When Ca6Se5 in C2/m is calculated with r2SCAN+rVV10, the number of 4p electrons per selenium atom in filled states is 5.4 and the Se 4p-band center vs. VBM (occupied states) is -3.67 eV.

When tetragonal La₂Pd₄AgAl₃ in P-4m2 is calculated with r²SCAN, the V/N is 20.1 Å³/atom.